Computed values

r²SCAN run on TiSi (space group Pnma), free-standing 1.06 nm diameter [001] nanowire, 30 atoms per repeat, as Ti15Si15 finished: share of the bulk's bonds lost in the ideal cut (bonds of up to 3.08 Å) = 22 %, share of undercoordinated atoms in the ideal cut = 73 %
r²SCAN run on Nb (space group Im-3m), free-standing 2.05 nm diameter [100] nanowire, 60 atoms per repeat finished: share of the bulk's bonds lost in the ideal cut (bonds of up to 3.45 Å) = 14 %, share of undercoordinated atoms in the ideal cut = 47 %